BLYP run on GeSiO4 (space group Cc), +2% biaxial strain in the (100) plane finished: average electron effective mass = 0.54 m0
GGA-PBEsol run on MgZn3O4 (space group P3m1), -1.2% biaxial strain in the (0001) plane finished: average electron effective mass = 0.20 m0
GGA-PBE run on Ge2N4Sn (space group P21/m) finished: average electron effective mass = 0.17 m0
LDA run on O6SnSr2Ti (space group P4/mmm), at 12 GPa (remark: doubtful) finished: average electron effective mass = 1.47 m0
r²SCAN+D3(BJ) run on CaHgMg2O4 (space group R3m), at 10 GPa finished: average electron effective mass = 0.47 m0
optB88-vdW run on MgZn2O3 (space group Cc) finished: average electron effective mass = 0.25 m0
r²SCAN run on Ba3Hf2O9Zr (space group P-3m1) finished: average electron effective mass = 0.51 m0
optB88-vdW run on CaCd2Cl8Mg (space group P2/m) finished: average electron effective mass = 0.45 m0